Task: estimate the PBEsol (partly with r²SCAN force constants) + T-matrix and Boltzmann transport result for P at the O position in alpha-Ga2O3 (space group R-3c, rhombohedral) (defect charge +5, off-center P resembling an interstitial next to a vacancy, scattering by free carriers excluded, 1e20 defects per cm³) (remark: the same calculation in r2SCAN missed its lab check on dopants that give free carriers; the defect's scattering is probably a little low).
Answer: mean phonon-defect scattering rate (1.5 THz) 31 ns⁻¹, mean phonon-defect scattering rate (2 THz) 150 ns⁻¹, mean phonon-defect scattering rate (3 THz) 340 ns⁻¹, mean phonon-defect scattering rate (4 THz) 230 ns⁻¹, mean phonon-defect scattering rate (6 THz) 250 ns⁻¹ and mean phonon-defect scattering rate (8 THz) 260 ns⁻¹

Q: What does r²SCAN+rVV10 give for the band of the antisymmetric C-H stretch of CH3 bonded to Si (4 modes per cell) at the reacting site after the step O-H* + SiMe3(NC4H8) → O-SiMe2(NC4H8)* + CH4 on (101) surface of α-cristobalite SiO2 with 4.9 Q³ silanols/nm² (slab model with a cell area of 1.6 nm²) (remark: such values missed their lab check in r2SCAN+rVV10; the product may have lower forms)?
A: The harmonic wavenumber of the band's lowest mode is 3097 cm-1 and the harmonic wavenumber of the band's highest mode is 3106 cm-1.

Q: What does rev-vdW-DF2//r²SCAN+rVV10 give for the ligand transfer F* + SiCl(CH3)3 → Cl* + SiF(CH3)3, which hands Cl to a top Hf atom (originally bonded to 5 F and 1 O) on amorphous HfO2 with 6.7 F per nm² (1.19 nm² cell) (remark: not checked against measurements; one patch of a glass that a learned potential made; the surface is metastable, as it has a lower form)?
A: The energy of the most strongly bound state found (relative to the separated reactants) is -1.03 eV and the reaction energy (from the most strongly bound state found to the separated products) is 0.93 eV.

Task: estimate the r²SCAN ΔSCF on r²SCAN+rVV10 geometries result for a C atom (bonded to 3 F, and to Si of the surface) of intact adsorbed CF3 on clean NiSi(010) (Pnma setting, b the shortest axis) (0.89 nm⁻² coverage) (remark: its lab check passed, but had no case like this; the thin slab distorts; the surface is metastable, as it has a lower form; at best metastable, as a reacted form is lower).
Answer: core-level C 1s binding energy (from the Fermi level, calibrated to one measured line) 290.22 eV

Q: What does PBE0-D3(BJ)//ωB97X-D3(BJ) give for the gas-phase abstraction by CH3 from Sn(N(CH3)2)4, giving Sn(CH3NCH2)(N(CH3)2)3 + CH4?
A: The reaction enthalpy at 298 K is -64.5 kJ/mol.

Task: estimate the LC-ωPBE-D3(BJ)/SMD//B3LYP-D4 result for the aqueous reaction S(O)2(OH)(OOH) + GeH4 → H2SO4 + GeH3(OH) (undissociated molecules at 1 mol/L in pure water, no explicit solvent) (remark: checked against only a few measurements).
Answer: Gibbs energy of reaction at 25 °C -382.4 kJ/mol

Q: What does HSE06 on r²SCAN geometries give for an O atom (bonded to 2 In and 1 Ga; 2.61 Å from the defect) at an O vacancy with one H 4.3 Å away (charge +1; as H on metal; the missing O was bonded to 1 In and 2 Ga; the metals nearest to the vacant site are Ga at 1.9 Å, In at 2.0 Å, Ga at 2.3 Å, In at 2.9 Å and Ga at 3.5 Å) in indium gallium oxide (amorphous, 1 In per 2 Ga) (remark: such values missed their lab check; a learned potential made the glass)?
A: The quadrupole coupling C_Q of ¹⁷O is 4.37 MHz.

Task: estimate the hybrid DFT (HSE06) result for Zn at the Ti position in tetragonal TiSrO3 (M_tot = 1 μ_B at q = -1, M_tot = 0 μ_B at q = -2) (remark: one charge is never the lowest (negative U); depends on the cell's size; may include a distortion of the host itself; from an extrapolated curve; such values missed their lab check).
Answer: relaxation energy (charge -1, from the geometry of charge -2) 1.14 eV and Huang Rhys factor (charge -1, from the geometry of charge -2) 34

Task: estimate the DFT (PBEsol) result for a single Cr adatom on monolayer 1T-SnS2 (remark: the same calculation in r2SCAN+rVV10 missed its lab check on barriers; a closer site of lower spin may have been missed; the program warned about an electronic state).
Answer: hopping diffusion barrier in the easiest direction 1.296 eV

Task: estimate the G0W0@ωB97X-D3(BJ)//ωB97X-D3(BJ) result for gaseous TaCl4(OSiMe3) (name: tetrachloro(trimethylsiloxo)tantalum) (remark: not checked against measurements).
Answer: binding energy of occupied level 7 (counted from the highest, with levels of like energy grouped) 12.6 eV, binding energy of occupied level 8 (counted from the highest, with levels of like energy grouped) 12.9 eV, binding energy of occupied level 9 (counted from the highest, with levels of like energy grouped) 13.1 eV, binding energy of occupied level 10 (counted from the highest, with levels of like energy grouped) 13.6 eV, binding energy of occupied level 11 (counted from the highest, with levels of like energy grouped) 14.0 eV and binding energy of occupied level 12 (counted from the highest, with levels of like energy grouped) 14.1 eV

Q: What does DFT (r2SCAN) give for a Zn atom (bonded to 4 O; 2.86 Å from the defect) at interstitial H (charge -1; as H on metal; nearest metals Zn at 1.7 Å, Zn at 2.0 Å, Zn at 2.4 Å, Zn at 2.5 Å and Zn at 2.9 Å) in gallium zinc oxide (amorphous, 1 Ga per 5 Zn) (remark: such values missed their lab check; a learned potential made the glass; usually not the lowest form at this charge)?
A: The quadrupole coupling C_Q of ⁶⁷Zn is -23.6 MHz and the field-gradient asymmetry η is 0.41.

Q: What does PBEsol ΔSCF on r²SCAN+rVV10 geometries give for a C atom (bonded to H, 2 C and Pt, and to W of the surface) of intact adsorbed Pt(MeCp)Me3 on bare W(110) (coverage 0.88 per nm²) (remark: not checked against measurements; partly dissociated, with a bond stretched by over 18%; at best metastable, as a reacted form is lower)?
A: The core-level C 1s binding-energy shift (relative to C bonded to H, 2 C and Pt in gaseous Pt(MeCp)Me3, 1.41, 1.43 and 2.33 Å from its heavy neighbours, after adding the adsorbate-free surface's work function) is -1.08 eV.